First-principles data

r2SCAN run on ZnSiCO (No. 160) finished: bulk modulus = 186 GPa
r2SCAN+rVV10 run on AlSb (Cm) finished: bulk modulus = 52 GPa [observed: AlSb (zincblende, F-43m): bulk modulus = 58.2 GPa]
r2SCAN+rVV10 run on Os3AgB2 (P-6m2) finished: bulk modulus = 272 GPa
r2SCAN run on strontium lanthanum oxide (SrLa2O4) (No. 62) finished: bulk modulus = 86 GPa